DFT results

Formula & Case & Method & Remark & Result \\
\hline
AlH$_3$Cl(ads) → AlH$_2$Cl(ads) + H(ads) on the Cu(111) surface & - & optB88-vdW//rev-vdW-DF2 & the same calculation in rev-vdW-DF2 missed its lab check & activation barrier from the adsorbed reactant 0.12 eV \\
a-InGaO (In:Ga = 1:5) & Ga atom (with a share of the trapped electrons; neighbours O at 1.85, 1.90, 2.04 and 2.31 Å; nearest metal Ga at 2.46 Å; 1.59 Å from the defect) at an O vacancy (charge 0; the missing O was bonded to 3 Ga; nearest metals Ga at 1.5 Å, Ga at 1.6 Å, Ga at 2.2 Å, Ga at 3.5 Å and Ga at 3.9 Å) & DFT-r2SCAN & a learned potential made the glass & gain of s electrons in the atom's sphere (relative to the same atom without the defect) 0.08 \\
gas-phase dissociative ionization e⁻ + Ga(SiMe3)Cl2 → GaCl2 + SiMe3⁺ + 2 e⁻ & - & PBE0-D3(BJ)//ωB97X-D3(BJ) & not checked against measurements & thermochemical threshold energy at 0 K 9.29 eV \\
gaseous MnBr(CO)5 & name: bromopentacarbonylmanganese & r2SCAN-D4//ωB97X-D3(BJ) & not checked against measurements; the double hybrid and the other functionals disagree; a ground state's spin is unsure & adiabatic ionization energy 8.75 eV \\
the gas-phase addition WO2Cl2 + SiH4 → W(SiH3O)(OH)Cl2 & - & CCSD(T)//ωB97X-D3(BJ) & not checked against measurements; strong spin-orbit coupling is left out & reaction enthalpy at 298 K 52.0 kJ/mol \\
polar Pca2₁ Hf$_{0.5}$Zr$_{0.5}$O$_2$ with cation-site Gd and anion-site F fractions of 6.25% and 3.12% respectively & at zero stress, single quasirandom Hf$_{15}$Zr$_{15}$Gd$_2$O$_{62}$F$_2$ supercell without domain walls, tensor axes: 1 long axis, 3 along P (P = 0 in fluorite) & DFT-r2SCAN & not checked against measurements & piezoelectric constant e33 -1.36 C/m²; piezoelectric constant e31 -1.80 C/m²; piezoelectric constant e32 -1.62 C/m²; piezoelectric constant e15 -0.30 C/m²; piezoelectric constant e24 0.68 C/m² \\
pristine (0001) facet of α-Al$_2$O$_3$ & etch step (*Br)2(*O)3AlBr → the surface without it + AlBr3(g) (AlBr3 leaving; once the site has reacted with 3 HBr), 1.37 nm² surface cell & r2SCAN+rVV10 & the saddle covers only part of the step & change in the cell's outward dipole (at the transition state, from the surface before the step) -0.10 e Å \\
substrate-free 1L-InSe with one adsorbed Hf atom & - & dielectric-dependent range-separated hybrid r2SCAN & the same atoms are lower as another defect; such values missed their lab check & transition level above valence band (+1/0) 1.21 eV; transition level below conduction band (+1/0) 1.97 eV; transition level relative to the vacuum level (+1/0) -5.73 eV \\